DFT results

[HSE06+D3] trigonal I₂SeSr₂ (space group #164) (remark: without LO-TO splitting): highest phonon wavenumber at q = 0 (without LO–TO splitting) = 165 1/cm